Computed values

r2SCAN+rVV10 predicts that amorphous Sb26Sn8Se66 (remark: a learned potential made the glass) has a density of 5.111 g/cm3, a Young's modulus of 20.1 GPa, a mean nearest-neighbour bond distance of 2.629 Å and a formation energy E_f of -0.176 eV atom⁻¹.
r2SCAN+rVV10 predicts that amorphous Hf87Mg13 oxynitride with 50% N (remark: a learned potential made the glass) has a density of 9.231 g/cm3, a Young's modulus of 152 GPa, a cation coordination number (mean) of 5.53, a mean nearest-neighbour bond distance of 2.114 Å and a formation energy E_f of -2.61 eV atom⁻¹.
r2SCAN+rVV10 gives a-(Al2O3)0.69(Ta2O5)0.31 (remark: a learned potential made the glass) a density of 5.230 g/cm3, a Young's modulus of 131 GPa, a cation coordination number (mean) of 4.97, a mean nearest-neighbour bond distance of 1.871 Å and a formation energy E_f of -3.14 eV atom⁻¹.
r2SCAN+rVV10 predicts that a-Ge49Te23Se28 (at.%) (remark: a learned potential made the glass) has a density of 5.097 g/cm3, a Young's modulus of 28.6 GPa, an average atomic coordination of 2.99, a mean nearest-neighbour bond distance of 2.588 Å and a formation energy E_f of -0.0388 eV atom⁻¹.
r2SCAN+rVV10 gives a-(HfO2)0.439(GeO2)0.405(Ta2O5)0.156 (remark: a learned potential made the glass) a density of 6.823 g/cm3, a Young's modulus of 87.8 GPa, a cation coordination number (mean) of 5.36, a mean nearest-neighbour bond distance of 1.972 Å and a formation energy E_f of -2.82 eV atom⁻¹.
r2SCAN+rVV10 predicts that a-(Ta2O5)0.754(HfO2)0.246 (remark: a learned potential made the glass) has a density of 7.442 g/cm3, a Young's modulus of 91.9 GPa, a cation coordination number (mean) of 5.71, a mean nearest-neighbour bond distance of 1.976 Å and a formation energy E_f of -3.10 eV atom⁻¹.
r2SCAN+rVV10 gives a-As22Se78 (at.%) (remark: a learned potential made the glass) a density of 4.290 g/cm3, a Young's modulus of 12.5 GPa, an average atomic coordination of 2.22, a mean nearest-neighbour bond distance of 2.399 Å and a formation energy E_f of 0.0222 eV atom⁻¹.
r2SCAN+rVV10 predicts that a-Ge29Sb22Te49 (at.%) (remark: a learned potential made the glass) has a density of 5.665 g/cm3, a Young's modulus of 26.6 GPa, an average atomic coordination of 2.87, a mean nearest-neighbour bond distance of 2.769 Å and a formation energy E_f of 0.0532 eV atom⁻¹.
r2SCAN+rVV10 predicts that amorphous Si12Te80Se8 (remark: a learned potential made the glass) has a density of 5.177 g/cm3, a Young's modulus of 18.7 GPa, an average atomic coordination of 2.37, a mean nearest-neighbour bond distance of 2.679 Å and a formation energy E_f of 0.0401 eV atom⁻¹.
r2SCAN+rVV10 gives a-(In2O3)0.274(ZnO)0.382(GeO2)0.178(SnO2)0.166 (remark: a learned potential made the glass) a density of 6.169 g/cm3, a Young's modulus of 106 GPa, a cation coordination number (mean) of 5.13, a mean nearest-neighbour bond distance of 2.061 Å and a formation energy E_f of -1.73 eV atom⁻¹.
r2SCAN+rVV10 predicts that a-Ge32Te56Se12 (at.%) (remark: a learned potential made the glass) has a density of 5.207 g/cm3, a Young's modulus of 20.0 GPa, an average atomic coordination of 2.67, a mean nearest-neighbour bond distance of 2.618 Å and a formation energy E_f of 0.0128 eV atom⁻¹.
r2SCAN+rVV10 predicts that a-(HfO2)0.54(Al2O3)0.241(Sc2O3)0.219 (remark: a learned potential made the glass) has a density of 6.022 g/cm3, a Young's modulus of 137 GPa, a cation coordination number (mean) of 5.66, a mean nearest-neighbour bond distance of 2.027 Å and a formation energy E_f of -3.58 eV atom⁻¹.
r2SCAN+rVV10 gives a-Ge29Sb18S53 (at.%) (remark: a learned potential made the glass) a density of 3.832 g/cm3, a Young's modulus of 26.5 GPa, an average atomic coordination of 2.78, a mean nearest-neighbour bond distance of 2.396 Å and a formation energy E_f of -0.186 eV atom⁻¹.
r2SCAN meta-GGA gives amorphous Fe72B16Zr12 (remark: a learned potential made the glass) a density of 7.274 g/cm3, an average atomic coordination of 12.2, a mean nearest-neighbour bond distance of 2.573 Å and a formation energy E_f of 0.00287 eV atom⁻¹.
r2SCAN+rVV10 gives amorphous Hf53Ti24Lu15Sc8 oxide (remark: a learned potential made the glass) a density of 7.869 g/cm3, a Young's modulus of 148 GPa, a cation coordination number (mean) of 6.22, a mean nearest-neighbour bond distance of 2.094 Å and a formation energy E_f of -3.66 eV atom⁻¹.
r2SCAN meta-GGA gives Co79Fe11Y10 metallic glass (at.%) (remark: a learned potential made the glass) a density of 7.960 g/cm3, an average atomic coordination of 12.4, a mean nearest-neighbour bond distance of 2.617 Å and a formation energy E_f of 0.0354 eV atom⁻¹.
r2SCAN+rVV10 predicts that a-In7As31Se62 (at.%) (remark: a learned potential made the glass) has a density of 4.635 g/cm3, a Young's modulus of 17.7 GPa, an average atomic coordination of 2.62 and a formation energy E_f of -0.118 eV atom⁻¹.
a learned potential gives a-Ge40Sb17Se43 (at.%) a density of 4.940 g/cm3, a number of atoms per unit volume of 35.54 atoms/nm³ and an average coordination number Z of 3.09.
r2SCAN+rVV10 gives amorphous In57Ga33Al10 oxide (remark: a learned potential made the glass) a density of 6.049 g/cm3, a Young's modulus of 110 GPa, a cation coordination number (mean) of 5.11, a mean nearest-neighbour bond distance of 2.045 Å and a formation energy E_f of -1.99 eV atom⁻¹.
r2SCAN+rVV10 predicts that a-(ZnO)0.726(Ga2O3)0.274 (remark: a learned potential made the glass) has a density of 5.309 g/cm3, a Young's modulus of 94.9 GPa, a cation coordination number (mean) of 4.30, a mean nearest-neighbour bond distance of 1.935 Å and a formation energy E_f of -1.77 eV atom⁻¹.
r2SCAN+rVV10 gives amorphous Sb17Ge5Se78 (remark: a learned potential made the glass) a density of 4.638 g/cm3, a Young's modulus of 13.8 GPa, a mean nearest-neighbour bond distance of 2.490 Å and a formation energy E_f of -0.0554 eV atom⁻¹.
r2SCAN+rVV10 predicts that a-(Ga2O3)0.527(SnO2)0.473 (remark: a learned potential made the glass) has a density of 5.768 g/cm3, a Young's modulus of 130 GPa, a cation coordination number (mean) of 5.06, a mean nearest-neighbour bond distance of 1.960 Å and a formation energy E_f of -1.91 eV atom⁻¹.
r2SCAN+rVV10 predicts that a-(Ta2O5)0.262(ZrO2)0.462(Y2O3)0.154(Sc2O3)0.123 (remark: a learned potential made the glass) has a density of 6.220 g/cm3, a Young's modulus of 109 GPa, a cation coordination number (mean) of 6.24, a mean nearest-neighbour bond distance of 2.118 Å and a formation energy E_f of -3.49 eV atom⁻¹.
r2SCAN+rVV10 predicts that a-(SnO2)0.621(In2O3)0.221(Ga2O3)0.159 (remark: a learned potential made the glass) has a density of 6.436 g/cm3, a Young's modulus of 118 GPa, a cation coordination number (mean) of 5.54, a mean nearest-neighbour bond distance of 2.065 Å and a formation energy E_f of -1.81 eV atom⁻¹.
r2SCAN meta-GGA predicts that amorphous Ta67Cu33 (remark: a learned potential made the glass) has a density of 14.49 g/cm3, an average atomic coordination of 12.5, a mean nearest-neighbour bond distance of 2.856 Å and a formation energy E_f of 0.171 eV atom⁻¹.
r2SCAN+rVV10 predicts that amorphous Ge47As15Te29S9 (remark: a learned potential made the glass) has a density of 5.161 g/cm3, a Young's modulus of 34.6 GPa, an average atomic coordination of 3.10, a mean nearest-neighbour bond distance of 2.570 Å and a formation energy E_f of 0.0430 eV atom⁻¹.
r2SCAN+rVV10 gives a-Ge23Te77 (at.%) (remark: a learned potential made the glass) a density of 5.397 g/cm3, a Young's modulus of 19.4 GPa, an average atomic coordination of 2.58 and a formation energy E_f of 0.0761 eV atom⁻¹.
r2SCAN+rVV10 predicts that a-(HfO2)0.637(Y2O3)0.274(SiO2)0.089 (remark: a learned potential made the glass) has a density of 6.961 g/cm3, a Young's modulus of 114 GPa, a cation coordination number (mean) of 6.06, a mean nearest-neighbour bond distance of 2.162 Å and a formation energy E_f of -3.73 eV atom⁻¹.
r2SCAN+rVV10 predicts that amorphous Ta55Hf27Nb10Mg8 oxide (remark: a learned potential made the glass) has a density of 7.572 g/cm3, a Young's modulus of 98.2 GPa, a cation coordination number (mean) of 5.89, a mean nearest-neighbour bond distance of 2.017 Å and a formation energy E_f of -3.18 eV atom⁻¹.
r2SCAN meta-GGA predicts that amorphous Cu67W33 (remark: a learned potential made the glass) has a density of 12.87 g/cm3, an average atomic coordination of 12.3, a mean nearest-neighbour bond distance of 2.658 Å and a formation energy E_f of 0.327 eV atom⁻¹.
r2SCAN meta-GGA gives Fe55Ni19Ta16Nb10 metallic glass (at.%) (remark: a learned potential made the glass) a density of 10.08 g/cm3, an average atomic coordination of 12.6, a mean nearest-neighbour bond distance of 2.668 Å and a formation energy E_f of 0.0744 eV atom⁻¹.
a learned potential predicts that a-(La2O3)0.429(SiO2)0.571 has a density of 4.970 g/cm3, a number of atoms per unit volume of 66.37 atoms/nm³ and a mean coordination number (CN) of cations of 5.977.